- a-SiO2 with an OH site density of 4.1 sites/nm², reaction O-H* + Si2Cl6 → O-Si(SiCl3)Cl2* + HCl, 1.45 nm² cell: r²SCAN+rVV10 (remark: not checked against measurements; one patch of a glass that a learned potential made; the slab has a lower form) reaction energy with the products still adsorbed, referenced to the separated reactants -0.94 eV, reaction energy from the separated reactants to the separated products -0.55 eV, E_des of the gaseous product 0.39 eV
- InGaZnO4 (IGZO) (space group P2/m), N–N defect pair (N_O–N_O), Ga and Zn ordered in rows, charge +3, spin 1/2, on the O site with 2 Ga and 2 Zn at a mean 1.99 Å and the O site with 1 Ga and 3 In at a mean 2.15 Å, about Cs symmetry, nucleus: In with 5 O at 2.09 to 2.19 Å, 2.96 Å from the atom with the most spin, mean of 2 alike: HSE06 hybrid DFT (remark: the isotropic part lacks core polarization) isotropic part of the ¹¹⁵In hyperfine interaction 6.64 MHz, anisotropic ¹¹⁵In hyperfine interaction constant b (A∥ = a + 2b) 2.16 MHz
- the Σ99 (7 7 10)[1-10] symmetric tilt grain boundary in bcc Mo: RPBE (remark: not checked against measurements) work of separation (W_sep) 3.93 J m⁻²
- surface reaction N2H4(ads) → 2 NH2(ads) on Ru(0001) with 1.9 preadsorbed Cp ligands per nm², 1.59 nm² cell: optB88-vdW//rev-vdW-DF2 (remark: the same calculation in rev-vdW-DF2 missed its lab check on clean surfaces' barriers; the clean surface's cell may differ in width) TS energy shift, covered minus clean surface, gas-referenced 0.46 eV
- Cl–Si(100)(2×1) with one Si–Cl bond per dimer atom, reacted Cl2 (split into 2 × Cl (on Si)), coverage 0.85 per nm²: r²SCAN on r²SCAN+rVV10 geometries (remark: other products may be lower) ΔE_vac relative to the adsorbate-free surface -0.06 eV
- baddeleyite-type hafnium oxide, S substituting for O, on the O site with 3 Hf neighbours at a mean 2.08 Å, net spin 0 μB at charge +2 and 1 μB at charge +1: HISS (remark: it has rearranged away from the named sites; one charge is never the lowest (negative U)) total mass-weighted distortion ΔQ (+2/+1) 4.18 amu^½ Å, largest shift in atomic position between the relaxed +2 and +1 charge states 0.40 Å